{"compound": "hydroxylated monoclinic HfO2(001), with 7.6 bridging OH per nm²", "system": "surface O atom (bonded to 2 Hf, and to Hf of the adsorbate; accepting an H bond from O; 0.2 Å below the adsorbate-free surface's top heavy atom) beside intact adsorbed HfCp(NMe2)3, coverage 0.95 per nm²", "method": "r2SCAN+rVV10", "remark": "partly dissociated, with a bond stretched by over 18%; at best metastable, as a reacted form is lower", "shortest O–Hf bond length [Å]": 2.10, "maximum O–Hf bond length [Å]": 2.12, "substrate–adsorbate bond distance d(O–Hf) [Å]": 2.20, "H···A contact length of the accepted hydrogen bond (D = O) [Å]": 1.69}